DFT results

| formula | case | theory | remark | ⁷¹Ga quadrupolar coupling constant C_Q [MHz] |
|---|---|---|---|---|
| non-crystalline In-Ga oxide of metal composition In:Ga = 1:1 | Ga atom (bonded to 4 O; 3.77 Å from the defect) at an O vacancy (charge 0; the missing O was bonded to 1 In and 2 Ga; nearest metals In at 1.3 Å, Ga at 1.6 Å, In at 3.5 Å, Ga at 3.5 Å and Ga at 3.5 Å) | HSE06 on r²SCAN geometries | such values missed their lab check; a learned potential made the glass; includes a lasting rearrangement of the glass | 9.8 |